At the HSE level, ordered In0.25Ga0.25Al0.5As0.25P0.25Sb0.5 (P1) shows a density of 4.597 g/cm³, a mean distance to the closest neighbouring atom of 2.511 Å, a lattice parameter a of 5.948 Å, a cell parameter along the b axis of 5.968 Å, a cell parameter along the c axis of 5.982 Å and a mean separation ⟨d⟩ between phosphorus and its 4 closest neighbors of 2.477 Å.
According to r²SCAN, NaLiPdF6 (P312) has a density of 3.715 g/cm³, a mean distance to the closest neighbouring atom of 1.971 Å, a lattice parameter a of 5.127 Å, a cell parameter along the c axis of 4.916 Å and a ⟨d⟩ from the Na site to its 6 NNs of 2.297 Å.
According to r²SCAN, AsC2InTi4 (P-6m2) has a density of 5.938 g/cm³, a mean distance to the closest neighbouring atom of 2.310 Å, a lattice parameter a of 3.165 Å, a cell parameter along the c axis of 13.06 Å and a ⟨d⟩ from the Ti site to its 3 NNs of 2.144 Å.
At the r²SCAN level, Ba2GaSiZn2 (P-6m2) shows a density of 5.013 g/cm³, a mean distance to the closest neighbouring atom of 2.853 Å, a lattice parameter a of 4.371 Å, a cell parameter along the c axis of 10.08 Å and a ⟨d⟩ from the Ga site to its 3 NNs of 2.523 Å.
At the HSE level, CaS2 (Immm) shows a density of 2.451 g/cm³, a mean distance to the closest neighbouring atom of 2.369 Å, a lattice parameter a of 5.069 Å, a cell parameter along the b axis of 5.095 Å, a cell parameter along the c axis of 5.465 Å and a ⟨d⟩ from the Ca site to its 8 NNs of 2.936 Å.
At the r²SCAN level, HfCoNiGa (Imm2) (remark: doubtful: a missing or small moment may come from starting with too little spin, or none) shows a density of 11.27 g/cm³, a mean distance to the closest neighbouring atom of 2.596 Å and a mean separation ⟨d⟩ between gallium and its 8 closest neighbors of 2.597 Å.
At the HSE level, BrCs2KO (P4/mmm) shows a density of 3.705 g/cm³, a mean distance to the closest neighbouring atom of 3.001 Å, a lattice parameter a of 5.875 Å, a cell parameter along the c axis of 5.205 Å and a ⟨d⟩ from the Br site to its 12 NNs of 4.001 Å.
According to r²SCAN, La2N2Zn (I4/mmm) has a density of 6.819 g/cm³, a mean distance to the closest neighbouring atom of 2.174 Å and a mean separation ⟨d⟩ between zinc and its 2 closest neighbors of 2.000 Å.
According to r²SCAN, CuMg3Zn2 (P4/mmm) has a density of 4.453 g/cm³, a mean distance to the closest neighbouring atom of 2.767 Å, a lattice parameter a of 3.118 Å, a cell parameter along the c axis of 10.25 Å and a ⟨d⟩ from the Cu site to its 8 NNs of 2.701 Å.
At the r²SCAN level, SSc2 (P-3m1) shows a density of 3.245 g/cm³, a mean distance to the closest neighbouring atom of 2.563 Å, a lattice parameter a of 3.541 Å, a cell parameter along the c axis of 5.746 Å and a ⟨d⟩ from the S site to its 6 NNs of 2.563 Å.
At the r²SCAN level, ordered Cs0.5Rb0.5VAs2 (F-43m) shows a density of 3.572 g/cm³, a mean distance to the closest neighbouring atom of 2.789 Å, a lattice parameter a of 10.48 Å and a ⟨d⟩ from the As site to its 2 NNs of 2.270 Å.
At the r²SCAN level, BaIInO6 (P312) shows a density of 5.419 g/cm³, a mean distance to the closest neighbouring atom of 2.012 Å, a lattice parameter a of 5.441 Å, a cell parameter along the c axis of 5.678 Å and a ⟨d⟩ from the Ba site to its 6 NNs of 2.704 Å.
According to r²SCAN, Rh (R-3m) has a density of 12.43 g/cm³, a mean distance to the closest neighbouring atom of 2.677 Å, a lattice parameter a of 2.691 Å, a cell parameter along the c axis of 19.73 Å and a ⟨d⟩ from the Rh site to its 12 NNs of 2.689 Å. In the lab, Rh (fcc, Fm-3m) shows a density of 12.4 g/cm³ (298 K).
According to GGA-PBEsol, CN3Ti3V (R3m) has a density of 5.619 g/cm³, a mean distance to the closest neighbouring atom of 2.082 Å, a lattice parameter a of 2.961 Å, a cell parameter along the c axis of 29.03 Å and a ⟨d⟩ from the V site to its 6 NNs of 2.074 Å.
At the r²SCAN level, NNbS (P2_1/c) shows a density of 5.497 g/cm³, a mean distance to the closest neighbouring atom of 2.217 Å, a lattice parameter a of 5.894 Å, a cell parameter along the b axis of 5.307 Å, a cell parameter along the c axis of 5.491 Å and a β angle of the conventional unit cell of 102.1 °.
According to r²SCAN, BaBiCdF (P4/nmm) has a density of 7.355 g/cm³, a mean distance to the closest neighbouring atom of 2.852 Å, a lattice parameter a of 4.683 Å and a ⟨d⟩ from the Cd site to its 8 NNs of 3.159 Å.